First-principles data

## bare α-Al2O3 (0001) substrate, surface Al atom (bonded to 3 O, and to Cl of the adsorbate; 0.6 Å above the adsorbate-free surface's top heavy atom; one of 2 alike) beside reacted SiH2Cl2 (split into SiH2 (on O) and 2 × Cl (on Al)), adsorbate coverage of 0.73 per nm²
r2SCAN ΔSCF on r2SCAN+rVV10 geometries results
remark: its lab check passed, but had no case like this; other products may be lower
core-level Al 2p3/2 binding-energy shift (relative to the substrate's own line): -0.23 eV
initial-state part of the Al 2p3/2 shift (relative to the substrate's own line): -0.48 eV
final-state (screening) part of the Al 2p3/2 shift (relative to the substrate's own line): 0.25 eV